Simulation summary

monoclinic BaAg$_{2}$SnS$_{2}$Se$_{2}$ [C2] (biaxially strained by +2% in the (001) plane, cell otherwise fixed) was studied in hybrid DFT (HSE06), where its calculated min. direct gap equals 1.844 eV, its E(ε) − E(0) equals 4.380 meV/atom and its mean in-plane stress (negative in compression) equals 1.204 GPa.
Within RS-DDH, Hf2TiS5Se [Cm] (+4.5% uniaxial strain along [100], other dimensions held) is found to have a calculated min. direct gap of 1.164 eV.
Within evGW0@PBEsol, rhombohedral CdZn$_{4}$SSe$_{4}$ [R3m] is found to have a calculated min. direct gap of 1.867 eV.
Within PBEsol0, SrMgSe2 [R-3m] is found to have a calculated min. direct gap of 3.730 eV.
Within revTPSS, SiGe [P63mc] (-0.5% biaxial strain in the (10-10) plane) is found to have a calculated min. direct gap of 0.656 eV.
Within DD-RSH-CAM, ilmenite LiNbO$_{3}$ is found to have a calculated min. direct gap of 6.915 eV. When LiNbO3 (R3c) is measured, the smallest direct gap is 4.3 eV (single crystal, 298 K, direct transition).
Within hybrid DFT (HSE06), orthorhombic InAl$_{3}$P$_{3}$As [Pmm2] (lattice parameters set to GaAl$_{3}$P$_{3}$As values) is found to have a calculated min. direct gap of 2.139 eV.
Within SOGGA11-X, hexagonal ordered Ge$_{0.25}$Si$_{0.75}$ [P-6m2] ((0001) plane strained biaxially by -3%) is found to have a calculated min. direct gap of 3.704 eV.
ScAlN2 [R-3m] (-1.6% uniaxial strain along [11-20]) was studied in r2SCANh, where its calculated min. direct gap equals 3.735 eV.
Pb3SnS4 [R-3m] was studied in DFT (r2SCAN), where its calculated min. direct gap equals 0.362 eV.
monoclinic BaHfAs$_{2}$O$_{8}$ [C2/m] (lattice parameters set to BaHfP$_{2}$O$_{8}$ values) was studied in hybrid DFT (HSE06), where its calculated min. direct gap equals 6.223 eV.
Within DFT (PBEsol), tetragonal ordered AlAs$_{0.8}$Sb$_{0.2}$ [I-4m2] is found to have a calculated min. direct gap of 1.125 eV.